C15 HfW2 [Fd-3m, cubic], substitutional Y on the Hf site (Y_{Hf}), sublattice concentration 1/8 by DFT (r2SCAN) → mean density of states in a window of roughly ±0.4 eV centred on E_F 0.474 states/eV per atom
(11-20) rhombohedral TiTaC2 surface [R-3m, rhombohedral], film 7.7 angstroms in thickness by DFT (PBE) (remark: doubtful: it includes the strain energy of another functional's geometry) → γ_surf 3.53 J m⁻²
cubic InB3N4 [P-43m, cubic] by r2SCAN+D3(BJ) (remark: doubtful: it includes the strain energy of another functional's geometry) → energy of mixing ΔE_mix (reference states: BN and InN, both in space group F-43m) 743.0 meV/atom
rhombohedral CdHgZn2S4 [R3m, rhombohedral] by LAK (remark: doubtful: it includes the strain energy of another functional's geometry) → formation enthalpy -0.75 eV/atom
(001) orthorhombic SrMgO2 surface [Pnma, orthorhombic], film 17.1 angstroms in thickness by DFT (PBE) → γ_surf 0.98 J m⁻²
low cristobalite (SiO2), (001)-oriented surface, film 5.3 angstroms in thickness by PBE0@PBE → ionization potential (IP) 9.78 eV; vs measured: SiO2 (amorphous): ionisation energy 9.4 eV
rhombohedral InGaAl2O6 [R3, rhombohedral], neutral Al on the Ga site (Al_{Ga}), cell size N_atoms = 40 by DFT (PBEsol) → average outward displacement of the defect's nearest neighbors -0.055 Å, maximum displacement of a host atom from its unrelaxed position 0.066 Å
(11-20) high-pressure rhombohedral KO3Cl surface, film 17.1 angstroms in thickness by DFT-LDA (remark: doubtful: it includes the strain energy of another functional's geometry) → γ_surf 0.37 J m⁻²
rhombohedral WS2, two-dimensional structure, 2-layer by HSE06@PBE (remark: doubtful) → conduction band minimum below the vacuum level 3.59 eV
monoclinic In5GaPSb5 [Cm, monoclinic] by DFT (PBE) → formation enthalpy -0.12 eV/atom
(11-20) trigonal B2AsSb surface [P3m1, trigonal], film 3.6 angstroms in thickness by LAK → calculated minimum direct energy gap 1.320 eV
ScAlSb2 [R3m], (11-20) surface, 4.5 Å film by SCAN (remark: doubtful: the cells may differ in a second way, such as a distortion that only some of them made, so their differences needn't come from the stated change) → ionization potential (IP) 5.11 eV
rhombohedral Co6PdPtSi8 [R3, rhombohedral] by SevenNet-0 (machine-learned potential) → formation enthalpy -0.55 eV/atom
monoclinic In5GaAsN5 [Cm, monoclinic] by DFT (PBE) → cell volume per atom 17.1 Å³ per atom
monoclinic NbW2S4Se2 [Cm, monoclinic], substitutional Br on the S site (Br_{S}) (site 3 of 4), sublattice concentration 1/12 by r2SCAN+D3(BJ) (remark: doubtful) → mean density of states in a window of roughly ±0.4 eV centred on E_F 0.215 states/eV per atom
(001) orthorhombic Ir2Pd3 surface [Immm, orthorhombic], film 6.8 angstroms in thickness by vdW-DF-cx (remark: doubtful: it includes the strain energy of another functional's geometry) → γ_surf 2.39 J m⁻²